DFT results

Fe2HgSe2 (I4/mmm) by GGA-PBEsol -> ΔE_f -0.20 eV per atom
tin triphosphide (R-3m) by r2SCAN+rVV10 -> compression modulus 52 GPa
Ga2SiSe4 (I222) by HSE06 under pressure (with r2SCAN's cells and pressures) -> HSE06 minimum direct gap deformation potential dE_g^dir/d ln V 2.79 eV
ordered Sr0.5Ca0.5Ru2As2 (P4/mmm) by r²SCAN -> modulus of elasticity in shear 50 GPa, Young modulus 127 GPa
Ir2B (Fm-3m) by r²SCAN -> cell volume per atom 12.4 Å³/atom
elpasolite LuNaCs2Br6 (Fm-3m) by HSE06 -> total magnetic moment per atom 0.00 Bohr magnetons per atom
Be3FeMn2 (Cm) by r²SCAN -> cell volume per atom 10.2 Å³/atom
UPaO5 (Ima2) by r2SCAN+rVV10 (remark: the magnetic order is undecided) -> max. atomic moment 0.86 Bohr magnetons, magnetisation μ_0M 0.14 T, energy gain of the FM state over the most stable alternative spin configuration 0.0 meV per magnetic atom
Be2BO2N (R3m) by GGA-PBE -> ΔE_f -2.14 eV per atom
Co3W4 (P6/mmm) by r²SCAN -> ΔE_f 0.15 eV per atom
cadmium dihydroxide (P-3m1) by r2SCAN+D4 -> total magnetic moment per atom 0.00 Bohr magnetons per atom
Pt2PdMn (P4/mmm) by r2SCAN+rVV10 -> cell volume per atom 14.7 Å³/atom
Co2Pa2O7 (Fd-3m) by r2SCAN+U -> max. atomic moment 2.64 Bohr magnetons, magnetisation μ_0M 0.00 T, energy gain of the FM state over the most stable alternative spin configuration -5 meV per magnetic atom
K2NiFeO4 (I-4) by r²SCAN -> total magnetic moment per atom 0.25 Bohr magnetons per atom
LuNaRb2Br6 (P2_1/c) by HSE06 -> computed direct band gap 5.66 eV
Zn2CuNi (Fm-3m) by r²SCAN -> modulus of elasticity in shear 40 GPa, Young modulus 110 GPa